Computed values

crystal & system & functional & r_min(Ga–Al) measured from the solute [Å] & site volume of the Ga solute from Voronoi tessellation [Å3] \\
\hline
Al (fcc) sigma-7 (321)[-111] symmetric tilt grain boundary with Ga solute & most favorable segregation site, 1 solute per 1.19 nm² & r2SCAN & 2.58 & 16.4 \\